DFT results

Ru<sub>3</sub>NiAl<sub>4</sub> (Cmmm), +1.6% uniaxial strain along [001], other dimensions held by r2SCAN meta-GGA -> N(E) within ~0.2 eV of E<sub>F</sub> 0.485 states/eV per atom, strain energy E<sub>s</sub> 3.262 meV/atom, uniaxial stress σ (positive in tension) 5.136 GPa
Fe₂TeSeS₂ (Pm), at p = 8 GPa by WC -> N(E) within ~0.2 eV of E<sub>F</sub> 0.148 states/eV per atom